compound, symmetry, system, method, average volume per atom [Å³/atom]
yttrium gallium tin arsenide (Y2GaSn2As), Amm2, -0.8% [100] uniaxial strain, MACE-MPA-0 (machine-learned potential), 23.8